Computed values

OH-terminated amorphous HfO2 (6.7 OH nm⁻²), reaction O-[C2H6ClSi]* + Hf(NMe2)4 → O-Hf(NMe2)3* + [C2H6ClSi]NMe2 (Hf(NMe2)4 = tetrakis(dimethylamido)hafnium) at a full inhibitor layer of dichlorodimethylsilane (bound by SiMe2Cl2 + H* → SiC2H6Cl* + HCl; 3.3 per nm²), 1.19 nm² cell, gas at 10 Pa
functional: transition-state theory on r2SCAN+rVV10
remark: not checked against measurements; a higher saddle may lie on the way; an unconfirmed saddle; one patch of a glass that a learned potential made; with estimated vibrations
Arrhenius Ea of the reaction from the adsorbed state at 250 °C: 1.58 eV
log10(ν / s⁻¹) of the reaction out of the adsorbed state at 250 °C: 10.7
lg(k/s⁻¹) for the reaction starting from the adsorbed state, 250 °C: -4.5
log10 of the back-reaction rate constant in s⁻¹ at 250 °C: 12.2
log10 of the reaction probability per surface collision at 250 °C: -17.5

bare Cu(111) slab, reaction HfCl4 → HfCl3* + Cl* at a full inhibitor layer of 1-hexene (bound by BuCHCH2 → C6H11* + ½ H2; 2.7 per nm²), 1.48 nm² cell, gas at 10 Pa
functional: transition-state theory on rev-vdW-DF2//r2SCAN+rVV10
remark: not checked against measurements; the inhibitors move aside, over an unknown barrier; the top may be a constrained point on the way into the layer; with estimated vibrations
lg(k/s⁻¹) for the reaction starting from the adsorbed state, 250 °C: 11.5
log10 of the back-reaction rate constant in s⁻¹ at 250 °C: 10.0
log10 of the site-normalized forward reaction rate in s⁻¹ at 250 °C, treating the reaction as irreversible: 3.0

bare Ru(10-10), reaction MoOCl4 → MoOCl3* + Cl*, 0.92 nm² cell, gas at 10 Pa
functional: transition-state theory on optB88-vdW//r2SCAN+rVV10
remark: r2SCAN+rVV10 missed its lab check on sticking probabilities; a bond of the adsorbed molecule is much longer than in the gas; its electronic state is in doubt; other bonds change too; r2SCAN+rVV10's magnetism here may be an artefact
Arrhenius Ea of the reaction from the adsorbed state at 250 °C: 0.14 eV
lg(k/s⁻¹) for the reaction starting from the adsorbed state, 250 °C: 11.3

bare W(110) slab, tetrakis(dimethylamido)hafnium adsorbed on a full inhibitor layer of diethyl disulfide (bound by Et2S2 → 2 C2H5S*; 2.7 per nm²), 1.48 nm² cell
functional: r2SCAN+rVV10
remark: not checked against measurements
adsorption energy for molecular (undissociated) adsorption, negative if favourable: -0.73 eV

bare TiN(100) surface, reaction [C11H19O2]* + Mo(CO)6 → [C11H19O2]Mo(CO)5* + CO at a full inhibitor layer of 2,2,6,6-tetramethyl-3,5-heptanedione (enol) (bound by Hthd → C11H19O2* + ½ H2; 1.7 per nm²), 1.78 nm² cell
functional: optB88-vdW//r2SCAN+rVV10
remark: not checked against measurements; from a constrained structure, not a true saddle; its electronic state is in doubt
activation energy Ea referenced to the adsorbed state: 2.44 eV

α-cristobalite SiO2(101) with 4.9 single silanols per nm², reaction O-H* + MoCl5 → O-MoCl4* + HCl, 1.63 nm² cell
functional: rev-vdW-DF2//r2SCAN+rVV10
remark: r2SCAN+rVV10 missed its lab check on barriers; a lower path may exist; a proton moves first, over the path's highest saddle
transition-state energy (relative to the separated reactants, after a proton's move): -0.82 eV
transition-state energy of a proton's move on adsorption (relative to the separated reactants): -0.26 eV

bare Mo(110) slab, reaction MoCl5 → MoCl4* + Cl* at a full inhibitor layer of FC6H4NH2 (bound by FC6H4NH2 → C6H5NF* + ½ H2; 2.6 per nm²), 1.54 nm² cell, gas at 10 Pa
functional: transition-state theory on optB88-vdW//r2SCAN+rVV10
remark: not checked against measurements; from a constrained structure, not a true saddle; other bonds change too; the adsorbed precursor is ionized, so this holds only at about one per cell; the inhibitors move aside, over an unknown barrier; with estimated vibrations
lg(r_net / s⁻¹) per site, competing pathways excluded, T = 250 °C: 4.1
lg(r_net / s⁻¹) per site, competing pathways excluded, T = 400 °C: 3.9
lg(r_net / s⁻¹) per site, competing pathways excluded, T = 550 °C: 1.2

clean TiSi2(001) with the C54 structure, reaction C4H12NSi* → CH3* + C3H9NSi* at a full inhibitor layer of bis(dimethylamino)dimethylsilane (bound by SiMe2(NMe2)2 → SiC4H12N* + C2H6N*; 1.3 per nm²), 1.57 nm² cell
functional: rev-vdW-DF2//r2SCAN+rVV10
remark: r2SCAN+rVV10 missed its lab check on layers' densities and losses; the slab has a lower form
activation energy Ea: 0.98 eV

bare TaN(100), cubic phase, distorted, MoO2Cl2 adsorbed on a full inhibitor layer of aniline (bound by aniline → C6H6N* + ½ H2; 3.9 per nm²), less one molecule per cell,, 1.54 nm² cell, gas at 10 Pa
functional: transition-state theory on r2SCAN+rVV10
remark: not checked against measurements; its electronic state is in doubt; the ideal slab's distortion is peculiar to this cell; with estimated vibrations
log10 of the equilibrium fractional coverage by the intact molecule at 400 °C, ignoring reactions: 0.0